- reaction Al(CH3CH(CH2)CH3)2(dmap)* → Al(CH3CH(CH2)CH3)2* + dmap* on Al/Ni-terminated NiAl(110), dmap: 1-dimethylamino-2-propoxide: r²SCAN+rVV10//rev-vdW-DF2 (remark: the same calculation in rev-vdW-DF2 missed its lab check; only an estimate, as no saddle converged) transition-state energy relative to the adsorbed reactant 0.84 eV, transition-state energy referenced to the vapor-phase reactant -1.12 eV
- CHCHCHC* → CCHCHC* + H* on the Al-terminated θ-CuAl2(001) surface: rev-vdW-DF2 (remark: this method missed its lab check) transition-state energy relative to the adsorbed reactant 1.33 eV
- the reaction CH3NH* → CH3N* + H* on Co(0001): rev-vdW-DF2 (remark: this method missed its lab check) transition-state energy relative to the adsorbed reactant 0.53 eV
- the reaction SiBr2I2* → SiBr2I* + I* on Si-terminated Mo3Si(110): rev-vdW-DF2 (remark: this method missed its lab check; the barrier may be too low, as DFT didn't follow the whole path; the saddle is mainly another motion than the bond's breaking) transition-state energy relative to the adsorbed reactant 0.35 eV, transition-state energy referenced to the vapor-phase reactant -1.99 eV
- surface reaction BH3_ads → BH2_ads + H_ads on single-crystal Ru(10-15): optB88-vdW//rev-vdW-DF2 (remark: the same calculation in rev-vdW-DF2 missed its lab check) transition-state energy relative to the adsorbed reactant 0.06 eV, transition-state energy referenced to the vapor-phase reactant -2.57 eV
- elementary step CH3N(CH2)CH2CH(CH3)O* → CH3CH(O)CH2N(CH2)CH2* + H* on the Ni-terminated (100) surface of δ-Ni2Si (axes b < a < c): RPBE//rev-vdW-DF2 transition-state energy relative to the adsorbed reactant 0.72 eV
- dissociation of adsorbed RuF5 into RuF4* and F* on Al-terminated RuAl(100): optB88-vdW//rev-vdW-DF2 (remark: the same calculation in rev-vdW-DF2 missed its lab check; it probably has a faster way to split) transition-state energy relative to the adsorbed reactant 0.62 eV, transition-state energy referenced to the vapor-phase reactant -8.57 eV
- reaction Rh(C2H4)2(Cp)* → Rh(C2H4)(Cp)* + C2H4* on Si-terminated MnP-type RhSi(011) (axes b < a < c): rev-vdW-DF2 (remark: this method missed its lab check) transition-state energy relative to the adsorbed reactant 0.57 eV, transition-state energy referenced to the vapor-phase reactant -0.39 eV